Computed values

Crystal & Symmetry & Theory & ΔE$_f$ [eV per atom] \\
\hline
Ca7Fe8BTe8O48 & P1 & r2SCAN+U & -1.78 \\